DFT results

| Crystal | Symmetry | System | Functional | Result |
|---|---|---|---|---|
| Zr₃Mn₃Ir₃Si₂Ge | Imm2 | - | r2SCAN | volume 14.5 Å³/atom |
| Mn4Al3 | - | (001) film, about 10 Å thick ({100} on the underlying cubic axes), with In for the outermost Al | PBEsol | density of states within about 0.2 eV of the Fermi level 0.917 states/eV per atom; spin polarisation near the Fermi level 4.56 %; largest spin moment on one atom 0.710 μB |